First-principles data

Crystal, Space group, Theory, net spin moment [Bohr magnetons per atom]
Bi4Si9O24, P-6, r²SCAN, 0.0